Calculated properties

* Cu2 Hf1 Pd5 (space group C2/m, monoclinic), V_Pd[0] defect (next to 4 Cu, 2 Hf and 6 Pd), 32-atom cell: r2SCAN+D3(BJ)+SOC density of states within about 0.4 eV of the Fermi level 0.282 states/eV per atom
* Ba1 Ca3 Pd1 (space group Pm-3m, cubic), V_Ba[0] defect, 40-atom cell, from the pure elements: HSE06 (remark: doubtful: it includes the strain energy of another functional's geometry) defect formation energy 0.9 eV
* chalcopyrite cadmium silicon arsenide (space group I-42d, tetragonal), Hg_Cd defect, 1 in 10: PET-OMat-S (machine-learned potential) substitution energy 0.5 eV
* Mg3Zn3S4Se2 (space group Cm), Al substituting for Zn (site 1 of 3), 16.7% Al: HSE06 (remark: doubtful: the k-mesh, or the interpolation on it, may be too coarse) calculated widest gap near the Fermi level 3.263 eV
* ThCr2Si2-type SrCo2Si2 (space group I4/mmm, tetragonal), V_Si[0] defect, 25-atom cell, from the pure elements: GAM (remark: doubtful: it relaxed to a cell whose proportions differ from the given one's by over 8%) defect formation energy 2.8 eV
* AgCu9 (space group Pmmm), (110) surface, 4.2 Å film: HSE06 (remark: doubtful: it includes the strain energy of another functional's geometry) surface energy 1.2 J/m2
* Mg2 N4 Si1 Sn1 (space group P2221, orthorhombic): PBEsol energy of formation -0.8 eV/atom
* Mo3 Nb2 W6 (space group C2/m, monoclinic): PET-OMAD-S (machine-learned potential) bulk modulus 256 GPa
* lithium niobite (LiNbO2), Se_O defect, 25% Se: DD-r2SCANH+SOC calculated widest gap near the Fermi level 1.458 eV, calculated gap between filled and empty levels 1.458 eV
* Ni3 Pd1 Sc4 (space group R-3m, rhombohedral), Ag_Pd defect, 1 in 4: PBEsol substitution energy 1.3 eV
* Y3RuIn3Ge2 (space group P-62m): MS0 (remark: doubtful: it includes the strain energy of another functional's geometry) energy of formation -0.7 eV/atom
* rock-salt PbTe (space group Fm-3m), Mo substituting for Pb, 1 in 16: DD-PBE0 (remark: doubtful: the k-mesh, or the interpolation on it, may be too coarse) net spin moment of the cell 4 μB, largest spin moment on one atom 2.455 μB
* YSc3In3N7 (space group Cm), neutral Y-on-Sc antisite (site 2 of 3), 42-atom cell, from the pure elements: SCAN+rVV10 (remark: doubtful: it includes the strain energy of another functional's geometry) defect formation energy 0.3 eV
* Al5 Ru1 (space group I4/mcm, tetragonal), V_Al[0] defect (2-fold site), 24-atom cell: HSE06 density of states within about 0.4 eV of the Fermi level 0.375 states/eV per atom
* Ga1 Ge3 Ti2 (space group Amm2, orthorhombic), (010) surface, 10.9 Å film: PBEsol density of states within about 0.2 eV of the Fermi level 0.651 states/eV per atom
* CaY3Si8 (space group P-4m2), neutral Y vacancy (site 2 of 2), 48-atom cell, from the pure elements: r2SCAN (remark: doubtful) defect formation energy 3.1 eV